* kesterite-type Ag2ZnGeS4: DFT-PBEsol lowest optical phonon at the zone centre (negative if imaginary) 31.67 cm⁻¹
* Ba2Cu3S5 (Cmmm): DFT-PBEsol lowest optical phonon at the zone centre (negative if imaginary) 33.58 cm⁻¹